First-principles data

Ca₅Sb₄ (Cmce) by r2SCAN with spin-orbit coupling → VB-edge spin splitting Δv from r2SCAN 0.000 meV, Rashba parameter at the VBM (r2SCAN) 0.00 eV Å, CB-edge spin splitting Δc from r2SCAN 0.000 meV, Rashba coupling strength αR at the bottom of the conduction band in r2SCAN 0.00 eV Å, valley splitting Δv of the valence band edge at the r²SCAN level 0.000 meV
Ag₃SBr (silver sulfobromide) (Pm-3m) by r2SCAN+rVV10 → formation energy per atom -0.2 eV/atom